Simulation summary

silicon, Tcᵢ defect, q = -1, S = 1, ~T_d by PBEsol on HSE06 geometries (remark: sensitive to the k-mesh) -> total silicon spin population 1.53 electrons, total technetium spin population 0.47 electrons